First-principles data

WAl8 (space group I4/mmm) by SG4 -> density of states within about 0.2 eV of the Fermi energy 0.490 states/eV per atom
CdCr2VO6 (cadmium chromium vanadium oxide) (space group R3), ordering with R3 symmetry, 12% of pairs unlike by r²SCAN+rVV10 -> net magnetic moment μ 0.70 Bohr magnetons per atom
Na3CrH6 (sodium chromium hydride) (space group C2/m), (001) biaxial strain, ε∥ = -1.5%, ε⊥ = 0 by HSE06+BSE -> binding energy of the lowest Q = 0 exciton 2.681 eV, optical gap (lowest bright exciton) 3.825 eV, absorption edge at α = 10 μm⁻¹ 3.695 eV
Co2IrSi2 (cobalt iridium silicide) (space group P3m1) by PET-OMat-S (machine-learned potential) -> bulk modulus K 172 GPa